crystal & system & theory & remark & energy change on forming the product from the separated reactants [eV] \\
\hline
amorphous SiO2 slab with 4.1 Si-bound CH3 groups per nm² of surface & etch step (*O)3Si(CH3) + H2O(g) → (*O)2Si(CH3)(OH) + *OH (H2O breaking the Si-O back bond), Si site, reactant r(Si-O) = 1.61, 1.64, 1.66 Å and r(Si-C) = 1.84 Å, rupture of the 1.66 Å bond, A_cell = 1.45 nm² & rev-vdW-DF2//r2SCAN+rVV10 & not checked against measurements; may include the release of crowding strain; one patch of a glass that a learned potential made; one site of one small amorphous model & -1.07 \\